CdZn7S5Se3 [No. 156], on the lattice of MgZn7S5Se3
functional: HSE06
calculated smallest direct gap: 1.942 eV

Li2BaTiO4 [No. 121]
functional: PBEsol
elastic constant C13: 49.81 GPa
elastic constant C33: 120.0 GPa
elastic constant C44: 24.38 GPa
Poisson's ratio (Hill average): 0.321
longitudinal speed of sound in a polycrystal: 5.442 km/s
transverse speed of sound in a polycrystal: 2.793 km/s